Crystal & Case & Functional & Remark & Result \\
\hline
vacuum-separated ZrO2 (001) slab containing 8 cation planes and constructed from the non-centrosymmetric orthorhombic structure (space group Pca2_1) & bare slab, polar direction along c, face labels follow the polarization of the bulk-truncated structure & r2SCAN+rVV10 & not checked against measurements; the film left that phase as it relaxed, and what it became depends on the search; the k-mesh can miss a band edge & surface ionization energy at the positive end of the polarization 7.36 eV; VBM depth below the vacuum level of the negative polar face 7.40 eV; electron affinity of the positive polar surface 3.44 eV; χ (P⁻ surface) 3.48 eV; calculated E_gap (counting any surface states) 3.9 eV \\
freestanding (001)-oriented nonpolar Pbcn HfO2 thin film with a thickness of 8 cation layers & indices defined for lattice constants 4.9, 5.7, 5.2 Å, nothing adsorbed & one-shot HSE06 on r2SCAN+rVV10 orbitals and geometries & not checked against measurements; the k-mesh can miss a band edge & two-surface average ionization energy (IE) 7.61 eV; mean electron affinity of the two faces 2.36 eV; calculated E_gap (counting any surface states) 5.2 eV \\
unsupported 2-cation-layer Hf0.5Zr0.5O2 (001) slab cleaved from the tetragonal P42/nmc phase & uncapped and unpassivated, fixed symmetry, Hf and Zr on alternating atomic planes, hkl referred to a 3.6 × 3.6 × 5.2 Å cell & r2SCAN+rVV10 & not checked against measurements; keeps its phase only while its symmetry is held; the k-mesh can miss a band edge & two-surface average ionization energy (IE) 7.55 eV; mean electron affinity of the two faces 3.22 eV; calculated E_gap (counting any surface states) 4.3 eV \\
a free-standing (100) film of 5 cation layers cut from α-PbO2-type (Pbcn) TiO2 & indexed on a 4.5 × 5.5 × 4.9 Å cell, bare & r2SCAN+rVV10 & not checked against measurements; the k-mesh can miss a band edge & two-surface average ionization energy (IE) 8.12 eV; mean electron affinity of the two faces 5.21 eV; calculated E_gap (counting any surface states) 2.9 eV \\